First-principles data

1. monoclinic HfO2 in P2_1/c, No. 14, nitrogen in an interstitial position (N_{i}), total magnetic moment 0 μB for q = +3 and 1 μB for q = +2: r²SCAN (remark: a lower electronic state was found; the host also self-traps holes; such barriers missed their lab check, and real ones can be far lower) classical barrier to hole trapping by the defect in charge state +2, from configuration-coordinate curves 0.17 eV, Marcus activation energy for hole capture by the defect in charge state +2 0.17 eV
2. β-Si3N4 in P6_3/m, No. 176, bismuth-for-silicon substitution (BiSi), net spin moment: 1 μB for charge 0, 0 μB for charge -1, metastable defect configuration for charge 0: HSE06 (remark: it has rearranged away from the named sites; one charge is never the lowest (negative U); from an extrapolated curve; such barriers missed their lab check, and real ones can be far lower) classical barrier to hole trapping by the defect in charge state -1, from configuration-coordinate curves 0.28 eV